Computed values

[HISS] near-interface Si dangling bond with three Si back-bonds at HfO2/Si(001), 0.7 Å into the Si from interface 2, the lower (001) face of Si against HfO2, total charge -1, reaction: Si-H + H in a bond of the channel → bare Si + H2 (remark: one path at one site in one model; only one step of a longer route, starting from an intermediate; the same calculation in HSE06 missed its lab check): energy of the initial state relative to the neutral dangling bond alone, H2 in the gas and an electron at the conduction edge of Si = -1.03 eV, energy of the transition state relative to the neutral dangling bond alone, H2 in the gas and an electron at the conduction edge of Si = 0.08 eV